- tetragonal AlGeRe (P4/nmm): DFT (PBEsol) E_form -0.25 eV/atom
- trigonal SbSe (P-3m1): r2SCAN+rVV10 calculated energy gap 0.00 eV
- orthorhombic As2B5P2Sb (Imm2): DFT (PBEsol) CBM effective mass 0.31 m0
- hexagonal InNi6Sb (P-6m2): RPA@r2SCAN E_form -0.13 eV/atom